unpassivated diamond (100) 2×1 with symmetric dimers, surface C atom (bonded to 3 C, and to Si of the adsorbate; 0.2 Å above the adsorbate-free surface's top heavy atom) beside reacted SiCl4 (split into Cl3Si (on C) and Cl (on C)), areal coverage of 0.99 per square nanometer by r²SCAN on r²SCAN+rVV10 geometries (remark: other products may be lower) => ground-state partial charge on C from Bader analysis -0.62 e, atoms-in-molecules (AIM) charge on C with the core vacancy present and its charge counted -1.17 e
fluorinated β-Ga2O3(010) with 2.9 terminal and 8.7 bridging F per nm², Hf atom (in Cl3Hf; bonded to 3 Cl, and to 3 F of the surface) of reacted HfCl4 (split into Cl3Hf (on F and Ga) and Cl (on Ga)), areal coverage of 0.73 per square nanometer by r²SCAN ΔSCF on r²SCAN+rVV10 geometries (remark: not checked against measurements; the surface is metastable, as it has a lower form; other products may be lower; less sure for a transition metal in a compound) => ΔBE(Hf 4f7/2) vs. gas-phase HfCl4 (reference Hf bonded to 4 Cl) -0.02 eV, initial-state component of the Hf 4f7/2 binding energy shift with respect to Hf coordinated by 4 Cl atoms in gaseous HfCl4 0.76 eV, screening contribution to the Hf 4f7/2 binding energy shift with respect to Hf bound to 4 Cl atoms in gaseous HfCl4 -0.78 eV
rs-GaN with 8.33 cation% Be and 8.33 cation% Ge, fully relaxed Ga40Be4Ge4N48 supercell, one special quasi-random structure by r²SCAN+rVV10 (remark: this method missed its lab check) => ΔE relative to wurtzite 873.7 meV per formula unit
hydroxylated hexagonal La2O3(0001) at a coverage of 10.0 OH per nm², reaction O-H* + La(iPrCp)3 → O-La(iPrCp)2* + iPrCpH (first ligand exchange), lateral cell area of 1.20 nm² by RPBE//r²SCAN+rVV10 (remark: not checked against measurements) => binding energy before reaction (negative if bound) 1.00 eV, ΔE_rxn from the separated reactants to the separated products 0.15 eV, ΔE_rxn from the separated reactants to the separated products, at the most favourable site found -0.06 eV, energy of reaction from isolated reactants to adsorbed products, before any product desorbs 1.20 eV, product desorption energy -1.05 eV